formula	system	functional	remark	result
amorphous Si3N4 surface with 4.3 NH2 nm⁻² and 4.3 NH nm⁻²	reaction Mo(CO)6 → MoC6O6(NH2)* (in which the surface's Si-N bond parts, with what it took from the surface in brackets), surface cell area 1.16 nm²	r2SCAN+rVV10	one patch of a glass that a learned potential made; the slab has a lower form	d_TS(O–Si) of the bond formed in the reaction 1.87 Å; d_TS(C–N) of the bond formed in the reaction 1.46 Å; d_TS(Si–N) of the bond cleaved in the reaction 2.18 Å; minimum possible magnitude of the transition state's imaginary frequency 187 cm⁻¹
noncrystalline SiO2 with a surface Si-CH3 concentration of 4.1 per nm²	reaction Ru(tmm)(CO)3 → RuC7H6O3(CH3)* (in which the surface's Si-C bond parts, with what it took from the surface in brackets; Ru(tmm)(CO)3 = tricarbonyl(trimethylenemethane)ruthenium), surface cell area 1.45 nm²	r2SCAN+rVV10	one patch of a glass that a learned potential made; the saddle may be that of another motion; the slab may have a lower form	d_TS(O–Si) of the bond formed in the reaction 3.04 Å; C-C separation at the saddle point (bond formed in the reaction) 1.57 Å; d_TS(Si–C) of the bond cleaved in the reaction 2.31 Å; minimum possible magnitude of the transition state's imaginary frequency 80 cm⁻¹
4H-SiC(0001) with bilayer-height steps and H termination away from the reaction site	reaction H2O(g) → OH* + H* (dissociative adsorption; OH goes to the Si atom and H to the C atom) at an atom of a step's edge and a top atom bonded to it (bare C and bare Si), 2.62 nm² supercell	r2SCAN+rVV10	-	transition-state interatomic distance of the O–Si bond made in the reaction 1.83 Å; transition-state interatomic distance of the H–C bond made in the reaction 1.70 Å; TS bond length of the O–H bond that is cleaved 1.13 Å; lower-bound estimate of the transition structure's imaginary frequency 894 cm⁻¹
clean stepped Si(001)-2×1 with rebonded SB steps	reaction H2O(g) → OH* + H* (dissociative adsorption) at the two atoms of the upper terrace's last dimer (bare Si and bare Si), 4.73 nm² supercell	r2SCAN+rVV10	the steps were kept buckled, though a level form with spins is lower in some methods	transition-state interatomic distance of the O–Si bond made in the reaction 1.83 Å; transition-state interatomic distance of the H–Si bond made in the reaction 1.91 Å; TS bond length of the O–H bond that is cleaved 1.22 Å; lower-bound estimate of the transition structure's imaginary frequency 1243 cm⁻¹